First-principles data

## a-InGaZnO4 model prepared by cooling at 3 K/ps, Ga atom (bonded to 4 O at 1.84 to 1.87 Å), quenched sample no. 1, free of defects
r²SCAN results
remark: such values missed their lab check; a learned potential made the glass
quadrupole coupling C_Q of ⁷¹Ga: 25.0 MHz
field-gradient asymmetry η: 0.29